the reaction Ni(CH3N(CH3)CH2C(CH3)O)(dmap)* → Ni(dmap)* + CH3N(CH3)CH2C(CH3)O* on Ni/Si-terminated NiSi(111) (dmap: 1-dimethylamino-2-propoxide) was studied in rev-vdW-DF2 (remark: the saddle has no imaginary mode on a rigid slab; the surface itself rearranges; further bonds break past the saddle), where its TS Ni···N distance (bond cleavage) equals 3.29 Å, its q_ads(TS), net Bader charge equals -2.27 e and its ΔZPE‡ (forward) equals -0.05 eV. Within rev-vdW-DF2, the reaction Ni(CH3CH(CH3)NC(CH3)NC(CH3)CH3)(iPr-amd)* → Ni(iPr-amd)* + CH3CH(CH3)NC(CH3)NC(CH3)CH3* on Al/Ni-terminated NiAl(110) (iPr-amd: N,N'-diisopropylacetamidinate) is found to have a TS Ni···N distance (bond cleavage) of 2.67 Å, a ν‡ (magnitude of the imaginary frequency, fixed slab) of 66 cm^-1, a q_ads(TS), net Bader charge of -2.17 e and a ΔZPE‡ (forward) of -0.07 eV. the reaction Ni(tmeda)Cl* → NiCl* + tmeda* on Ni-terminated δ-Ni2Si(100) (axes b < a < c) (tmeda: tetramethylethylenediamine) was studied in rev-vdW-DF2 (remark: the barrier may be far too high, as the path may not begin at the reactant's lowest pose), where its TS Ni···N distance (bond cleavage) equals 2.47 Å, its ν‡ (magnitude of the imaginary frequency, fixed slab) equals 2 cm^-1, its q_ads(TS), net Bader charge equals -0.20 e and its ΔZPE‡ (forward) equals -0.02 eV.